Simulation summary

## Ti on the Rh site at the coincidence interface between RhAl(110) and O-terminated α-quartz SiO₂(0001), solute on the most open Rh site, one per 1.25 nm², 10:6 cell match, 0° rotation, SiO₂ strain 0.9% and -1.1%
r2SCAN results
remark: not checked against measurements; an idealized interface, with no sites tried inside the SiO2; the partner has distorted
impurity segregation energy with respect to a substitutional lattice site in bulk RhAl (negative if bound): -4.85 eV

## Co substituting for Rh at the Σ3 (112)[1-10] symmetric tilt grain boundary in CsCl-type RhAl, one solute atom per 0.87 nm²
PBEsol results
remark: not checked against measurements
E_seg,min (from a substitutional site in bulk RhAl, negative if bound): -0.01 eV